Within GGA-PBEsol, a (110) thin film of S4SnZr (~8 Å thick ({100} of the parent cubic lattice), outermost S replaced by Te) is found to have an E_vac − E_VBM of 5.63 eV.
Within GGA-PBEsol, HfO4Zr(010) (#11) (3.4 Å thin film) is found to have an E_vac − E_VBM of 7.25 eV.
Within r2SCAN+rVV10, a two-dimensional structure of BiI2LaO2 (#99) (2L) (remark: doubtful) is found to have an E_vac − E_VBM of 6.75 eV.
A two-dimensional structure of CaCl6Mg2 (#12) (1-layer) was studied in PBE+D3(BJ), where its E_vac − E_VBM equals 8.22 eV.